We ran a mean-field microkinetic model on r2SCAN+rVV10//rev-vdW-DF2 (worse than guessing on published processes) on thermal ALD of Mo on Mo(110) from Mo((CH3)3CN)2Cl2, then O2, then CH3OH (doses: 10 Pa for 2 s then 100 Pa for 10 s then 100 Pa for 10 s, with 5 s purges) (remark: this model missed its lab check; the model has no sink for the precursor's carbon, so any that stays limits growth; saturation is unsure, as dense layers rebuild the surface; no growth of Mo, with solid C favoured; that may be false, as this functional puts deposition too far uphill) and found that its net Mo growth per cycle (300 °C) is 0.00 atoms/nm². We ran r²SCAN on an In atom (neighbours O at 2.05, 2.09, 2.11, 2.14 and 2.18 Å; nearest metal Zn at 3.03 Å; 4.65 Å from the defect) at an O vacancy (charge +1; the missing O was bonded to 1 In and 2 Ga; nearest metals Ga at 1.8 Å, Ga at 1.8 Å, In at 2.3 Å, Zn at 3.1 Å and Ga at 3.4 Å) in amorphous In-Ga-Zn oxide (In:Ga:Zn = 1:1:2) (remark: a learned potential made the glass; this form is never the stable one in HSE06) and found that its net s spin on the atom (in its PAW sphere) is 0.002 electrons, its net p spin on the atom (in its PAW sphere) is 0.002 electrons and its net d spin on the atom (in its PAW sphere) is 0.002 electrons. When an O atom (bonded to 2 Ga and 1 Zn; 2.92 Å from the defect) at an O vacancy holding two H (charge 0; as two H on metals; the missing O was bonded to 1 In, 1 Ga and 2 Zn; nearest metals Zn at 2.0 Å, Zn at 2.0 Å, Ga at 2.5 Å, In at 2.8 Å and Zn at 3.1 Å) in non-crystalline In–Ga–Zn oxide with [In]:[Ga]:[Zn] = 2:1:2 is calculated with r²SCAN (remark: such values missed their lab check; a learned potential made the glass; includes a lasting rearrangement of the glass), the quadrupole coupling C_Q of ¹⁷O is 5.58 MHz and the field-gradient asymmetry η is 0.36. We ran RPBE on Cu self-diffusion along the Σ9 (221)[1-10] symmetric tilt grain boundary in fcc Cu (remark: the same calculation in r2SCAN missed its lab check) and found that its activation energy including any defect formation (along [1-10]) is 0.78 eV, its activation energy including any defect formation (along [11-4]) is 0.78 eV and its activation energy in the easiest direction minus the bulk's is -0.91 eV. When polar orthorhombic (Pca21) HfO2 with Ti on 25% of the cation sites (stress-free, one quasi-random Hf24Ti8O64 cell, uniform polarization reversal with oxygen crossing the cation planes, through Pbcm) is calculated with r2SCAN+rVV10 (remark: this method missed its lab check; real films switch at far lower fields), the intrinsic coercive field from the path's steepest slope (forward) is 14.2 MV/cm and the intrinsic coercive field from the path's steepest slope (backward) is 14.2 MV/cm. When the aqueous half-reaction [MoOCl2(H2O)3] + H⁺ + e⁻ ⇌ [MoCl2(OH)(H2O)3] is calculated with PBE0-D3(BJ)/SMD//B3LYP-D4 with no outer waters (remark: the same calculation in ωB97M-V/SMD missed its lab check; the method's mean absolute error on like measurements is 0.38 V), the standard reduction potential vs SHE is 0.13 V. When an untwisted (0°) GaS bilayer with AbbA BccB interlayer registry (bottom-up stacking notation, uppercase anions, clamped-ion calculation with symmetric dual-gate doping and 300 K carriers, vacuum potentials extrapolated to the plane halfway between the outermost atoms and taken as top minus bottom) is calculated with r2SCAN+rVV10 (remark: this method missed its lab check), the electrostatic potential step with 3×10¹³ electrons per cm² is -4.5 mV. We ran GGA-PBEsol on a lone Cu ad-atom on Pd(111) (remark: the same calculation in r2SCAN+rVV10 missed its lab check on barriers) and found that its hopping diffusion barrier in the easiest direction is 0.130 eV. When iron at an interstitial site in wurtzite ZnO is calculated with DD-RSH-CAM (remark: a lower state may be missing; this method missed its lab check on levels), the zero phonon line (hole capture at charge +2) is 2.26 eV, the relaxation energy (hole capture at charge +2) is 1.50 eV, the emission peak if radiative (hole capture at charge +2) is 0.76 eV and the emission width at 300 K (hole capture at charge +2) is 0.76 eV. When the aqueous complexation reaction [Co(H₂O)₆]3+ + C₃H₄N₂ = [Co(C₃H₄N₂)(H₂O)₅]3+ + H₂O (ligand, in any protonation state: imidazole) is calculated with r2SCAN-D4/SMD//B3LYP-D4 with no outer waters (remark: the same calculation in ωB97M-V/SMD missed its lab check; the method's mean absolute error on like measurements is 8.8 log units; a ligand is largely a radical, so the oxidation state is only formal; a species may have a lower form), the log10 of the binding constant at 25 °C is 3.8. When the gas-phase dissociative electron attachment e⁻ + BMe2(OH) → BMe(OH) + CH3⁻ is calculated with CCSD(T)//ωB97X-D3(BJ) (remark: not checked against measurements), the thermochemical threshold energy at 0 K is 4.33 eV. When one Ru atom on free-standing monolayer h-BN with a four-atom hole (one N and its three neighbours) whose 6 rim atoms each carry one H is calculated with RPBE on r2SCAN+rVV10 geometries (remark: the same calculation in r2SCAN+rVV10 missed its lab check), the energy relative to the free atom (at the transition state for passing through) is 0.35 eV and the energy relative to an adatom on the pristine sheet (at the transition state for passing through) is 0.69 eV. We ran r2SCAN on r2SCAN+rVV10 geometries on a free-standing (100) film of 6 cation layers cut from rutile (P42/mnm) SnO2 (2×1 cell, with 1 NH3 taken up on each face per 30 Å² cell) (remark: not checked against measurements; sensitive to the arrangement of H) and found that its magnitude of the difference between its faces' vacuum levels is 0.00 eV. When polar orthorhombic (Pca21) ZrO2 with Se on 6.25% of the anion sites (zero stress, Zr₃₂O₆₀Se₄ supercell, single domain, axis 1 ∥ long axis, axis 3 ∥ P (fluorite reference)) is calculated with HSE (remark: not checked against measurements), the piezoelectric constant d33 is -6.1 pm/V, the piezoelectric constant d31 is -4.8 pm/V, the piezoelectric constant d32 is -1.2 pm/V, the piezoelectric constant d15 is -3.7 pm/V, the piezoelectric constant d24 is 5.1 pm/V and the piezoelectric constant d33,f of a clamped film (along c) is -7.93 pm/V. We ran ωB97X-D3(BJ) on gaseous Mo(CO)4(SMe2)⁻ (doublet, anion of: tetracarbonyl(dimethyl sulfide)molybdenum) and found that its largest C-Mo-S angle is 176 degrees. We ran r2SCAN ΔSCF on r2SCAN+rVV10 geometries on a C atom (bonded to H and 2 C, and to Ti of the surface) of intact adsorbed CoCp(CO)2 on bare TiN(100) (coverage 0.86 per nm²) (remark: its lab check passed, but had no case like this; partly dissociated, with a bond stretched by over 18%) and found that its core-level C 1s binding energy (from the Fermi level, calibrated to one measured line) is 283.88 eV.